cubic TiN (titanium mononitride) (space group Fm3̄m, No. 225), Ni diffusion by exchange with a vacancy, on N's site, paired with a vacancy of N, rich limits set by the pure elements or spontaneous vacancies, ignoring other compounds
functional: optB86b-vdW on r²SCAN geometries
remark: the same calculation in r2SCAN missed its lab check; diffusion in real samples may be far faster
activation energy of diffusion with equilibrium vacancies, Ti-rich: 2.75 eV
activation energy of diffusion with equilibrium vacancies, N-rich: 5.26 eV

polar Pca2₁ phase of HfO₂ with 9.38 cat.% Pb and compensating vacancies on 4.69% of O sites, stress-free, one quasi-random Hf29Pb3O61 cell, uniform polarization reversal with the polar and spacer layers swapping roles
functional: HSE06 on r²SCAN+rVV10 geometries
calculated VBM–CBM gap (at the transition state): 4.18 eV

rhombohedral lanthanum aluminum oxide (space group R3̄c, No. 167), O vacancy defect, in its lowest form at each charge
functional: HSE06 hybrid DFT
remark: rough, as the host's stress is far from linear; the supercell may bias an open shell's anisotropy; not checked against measurements
hydrostatic strain-induced shift in formation energy for charge state q = +1 at ΔV/V = -1.5%, with EF at the valence band maximum: -16 meV
hydrostatic strain-induced shift in formation energy for charge state q = +1 at ΔV/V = +1.5%, with EF at the valence band maximum: 8 meV
formation energy at +2% (001) biaxial strain relative to the unstrained crystal, charge state +1, Fermi level at the valence band maximum: 90 meV
E_form(ε = -1%) − E_form(ε = 0), uniaxial σ ∥ [100], q = +1, EF = EV, lowest-energy orientation: 66 meV
E_form(ε = +1%) − E_form(ε = 0), uniaxial σ ∥ [100], q = +1, EF = EV, lowest-energy orientation: 31 meV

a-InGaZnO₄ model prepared by cooling at 3 K/ps, O atom (bonded to 2 In and 2 Ga; to 2 In and 1 Ga without the defect; 2.92 Å from the defect) at interstitial H (charge -1; as H on metal; nearest metals In at 1.8 Å, Ga at 2.7 Å, Zn at 2.9 Å, Ga at 2.9 Å and In at 2.9 Å)
functional: HSE06 on r²SCAN geometries
remark: such values missed their lab check; a learned potential made the glass; usually not the lowest form at this charge; includes a lasting rearrangement of the glass
¹⁷O NMR quadrupolar coupling parameter C_Q: -3.84 MHz

isolated TiO₂(001) slab of 6 cation layers cleaved from bulk anatase (I41/amd), 2×2 cell, with 3 H2O taken up on each face per 57 Å² cell
functional: one-shot HSE06 on r²SCAN+rVV10 orbitals and geometries
remark: not checked against measurements; these methods wrongly put other TiO2 phases below rutile
E − E(bulk P42/mnm rutile + free H₂O) at 0 K: -26.5 meV per cation
energy of the parent bulk crystal relative to bulk rutile (P42/mnm): -90.5 meV per cation

gaseous CCl2Br⁺, singlet, cation of: bromodichloromethyl radical
functional: ωB97X-D3(BJ)
harmonic vibrational frequency of mode 1 of 6 (ascending order): 256 1/cm
harmonic vibrational frequency of mode 2 of 6 (ascending order): 274 1/cm
harmonic vibrational frequency of mode 3 of 6 (ascending order): 493 1/cm
harmonic vibrational frequency of mode 4 of 6 (ascending order): 505 1/cm
harmonic vibrational frequency of mode 5 of 6 (ascending order): 1012 1/cm
harmonic vibrational frequency of mode 6 of 6 (ascending order): 1079 1/cm

gaseous TeCl4, name: tellurium tetrachloride
functional: binary-encounter-Bethe (BEB) theory on Hartree-Fock orbitals with an ωB97M-V threshold
remark: not checked against measurements
total electron ionization cross section at 12 eV: 0.236 Å²
total electron ionization cross section at 15 eV: 1.90 Å²
total electron ionization cross section at 20 eV: 5.89 Å²
total electron ionization cross section at 30 eV: 11.2 Å²
total electron ionization cross section at 50 eV: 15.4 Å²
total electron ionization cross section at 70 eV: 16.1 Å²

Si_In near the a-Al₂O₃/bixbyite In₂O₃(001) interface, 3.7 Å into the bixbyite In2O3 from interface 1
functional: r2SCAN meta-GGA
remark: one site in one model; shallow levels aren't counted
charge state stable throughout the bixbyite In₂O₃ bandgap: 1 e

gaseous B(allyl)Me2, name: (allyl)dimethylborane
functional: binary-encounter-Bethe (BEB) theory on Hartree-Fock orbitals with an ωB97M-V threshold
remark: not checked against measurements
ionization rate constant Kiz for Maxwellian electrons at Te = 2 eV: 3.2e-16 m³/s
ionization rate constant Kiz for Maxwellian electrons at Te = 3 eV: 2.6e-15 m³/s
ionization rate constant Kiz for Maxwellian electrons at Te = 5 eV: 1.8e-14 m³/s
ionization rate constant Kiz for Maxwellian electrons at Te = 10 eV: 9.9e-14 m³/s

sinoite (disilicon dinitride oxide), complex of substitutional C on the N site and an O antisite on the N site, charge +1, C1 symmetry
functional: RPBE at r²SCAN's lattice
mean C–Si distance (defect C to 3 Si neighbours): 1.809 Å
mean O–Si distance (defect O to 3 Si neighbours): 1.792 Å

clean (110) surface of tungsten in comparison with amorphous InGaZnO₄ bearing 6.9 OH per square nanometer, initial uptake of tetrakis(dimethylamido)hafnium after the inhibitor aniline (100 Pa; a full layer wherever it stays), precursor at 10 Pa
functional: transition-state theory on optB88-vdW//r²SCAN+rVV10 (no better than guessing on published processes)
remark: r2SCAN+rVV10 missed its lab check on sticking probabilities; first steps on ideal surfaces, not a film's selectivity; one patch of a glass that a learned potential made; the slab has a lower form; this approach missed its lab check on selectivity; uptake on InGaZnO4 is rough; uptake on W(110) is rough
orders of magnitude by which uptake on W(110) is faster than on InGaZnO₄ at 150 °C: 30.4
orders of magnitude by which uptake on W(110) is faster than on InGaZnO₄ at 250 °C: 24.4

interstitial Al atom in organosilicate glass (SiCOH) with 25% CH₂ bridges, charge +3, Fermi level at mid-gap, mean over cells' lowest sites
functional: r2SCAN meta-GGA
remark: not checked against measurements; the glass is a bond-switching model
dissolution energy relative to bulk Al: 6.09 eV
dissolution energy with respect to a free Al atom: 2.50 eV